DFT results

With G0W0+BSE, we obtain for Br₄Si [C2/c, #15] (pressurized to 8 GPa) a binding energy of the lowest direct exciton of 0.946 eV, an energy of the lowest bright exciton of 5.931 eV and a refractive index at 589 nm with excitons of 2.009.